DFT results

DFT-LDA run on Hf4TiC5 (I4/m, #87) finished: density of electronic states g(E) within roughly 0.4 eV on either side of the Fermi level = 0.148 states/eV per atom
r2SCAN+SOC run on Au3Ag (Cmmm) (remark: doubtful) finished: density of electronic states g(E) within roughly 0.4 eV on either side of the Fermi level = 0.268 states/eV per atom
r2SCAN+SOC run on A15 trivanadium silicide (Pm-3n, #223), Ga on the Si site, 1 out of 8 finished: density of electronic states g(E) within roughly 0.4 eV on either side of the Fermi level = 1.185 states/eV per atom
DFT (PBEsol) run on Ni2AgZnF8 (Cmmm, #65) (remark: not the ground state) finished: density of electronic states g(E) within roughly 0.4 eV on either side of the Fermi level = 0.704 states/eV per atom, spin polarization P close to the Fermi level = -37.89 %, maximum local spin moment = 1.657 μ_B
DFT-LDA run on enargite-type Cu3SbS4, Cr on the Cu site (site 1 of 2), 1 out of 12 finished: density of electronic states g(E) within roughly 0.4 eV on either side of the Fermi level = 0.408 states/eV per atom
vdW-DF-C09 run on TiMo3S6Se2 (Pm), neutral Mo vacancy (site 3 of 3), 24-atom cell (remark: doubtful: the cell, or its vacuum, may be too small for this result) finished: density of electronic states g(E) within roughly 0.4 eV on either side of the Fermi level = 0.509 states/eV per atom
r2SCAN+SOC run on Ti2Ni3Si4 (P2_1/c, #14), Hf on the Ti site, 1 out of 8 finished: density of electronic states g(E) within roughly 0.4 eV on either side of the Fermi level = 0.428 states/eV per atom
HSE06 hybrid DFT run on Ti2Co2Cu2GaAl (P-4m2, #115), neutral Ga-on-Cu antisite, 32-atom simulation cell finished: density of electronic states g(E) within roughly 0.4 eV on either side of the Fermi level = 0.551 states/eV per atom
HSE06 hybrid DFT run on TaSn2 (I4/mcm) finished: density of electronic states g(E) within roughly 0.4 eV on either side of the Fermi level = 0.462 states/eV per atom
SCAN run on fluorite-type nickel disilicide finished: density of electronic states g(E) within roughly 0.4 eV on either side of the Fermi level = 0.278 states/eV per atom
r2SCAN+SOC run on La2PdZnAs2O2 (P-4m2) finished: density of electronic states g(E) within roughly 0.4 eV on either side of the Fermi level = 0.378 states/eV per atom
r2SCAN+SOC run on NbRh (P4/mmm, #123), Hf on the Nb site, 1 out of 16 finished: density of electronic states g(E) within roughly 0.4 eV on either side of the Fermi level = 0.826 states/eV per atom
r2SCAN meta-GGA run on MgTaZnSn (P-1) finished: density of electronic states g(E) within roughly 0.4 eV on either side of the Fermi level = 0.530 states/eV per atom, isotropic shear modulus μ (Hill approximation) = 54.10 GPa, modulus of elasticity (Hill average) = 138.5 GPa, ν_VRH = 0.280, polycrystalline longitudinal sound velocity = 4.443 km s⁻¹, shear sound speed (polycrystalline) = 2.457 km s⁻¹
AM05 run on SrCuGaSi2 (I-4m2, #119), neutral C interstitial defect, 25-atom simulation cell finished: density of electronic states g(E) within roughly 0.4 eV on either side of the Fermi level = 0.301 states/eV per atom
DFT (PBEsol) run on Ti2NiB2 (P4/mbm, #127), Mn on the Ni site, 1 out of 8 finished: density of electronic states g(E) within roughly 0.4 eV on either side of the Fermi level = 0.614 states/eV per atom
HSE06 hybrid DFT run on Ca2MgNi2 (C2/m, #12) finished: density of electronic states g(E) within roughly 0.4 eV on either side of the Fermi level = 0.342 states/eV per atom